Simulation summary

Compound	Symmetry	Method	∂E_g/∂p [meV/GPa]	Theoretical dE_g/d ln V [eV]	Theoretical dE_g^dir/d ln V [eV]	B [GPa]
Bi1 F7 Sn1	P2_1/c	r²SCAN	2.7	-0.11	-0.11	40.4
Ba2 Hf1 S2 Se2	I4/mmm	r2SCAN+rVV10	-48.1	2.87	2.87	59.7